Within OFR2, W(Mo) (next to 2 Mo, 6 Si and 4 Ta) in TaMo₂TiSi₄ (Pmm2) (substituted fraction x = 1/8) is found to have a N(E) within ~0.4 eV of EF of 0.474 states/eV per atom.
Cd(Au) in tetra-auricupride (CuAu) (substituted fraction x = 1/16) was studied in DFT-LDA, where its N(E) within ~0.4 eV of EF equals 0.289 states/eV per atom.
N(C) in Nb₂CSe₂ (P3̄m1) (11.1% N substitution) was studied in r²SCAN (remark: doubtful: the cells may differ in a second way, such as a distortion that only some of them made, so their differences needn't come from the stated change), where its N(E) within ~0.4 eV of EF equals 0.239 states/eV per atom.
Within GGA-PBEsol, Al substituting for Sn (site 1 of 3) in Sn3Ge6Si (Cm) (1 in 9) is found to have a N(E) within ~0.4 eV of EF of 0.153 states/eV per atom.